Calculated properties

[r²SCAN+rVV10] the Wulff shape of α-PbO2-type (Pbcn) TiO2, with water at a chemical potential of -1.5 eV from a free molecule's energy at 0 K, built from the faces (001), (100), (110) (remark: not checked against measurements): area share of the (110) faces = 68 %, area share of the (001) faces = 30 %, area share of the (100) faces = 2 %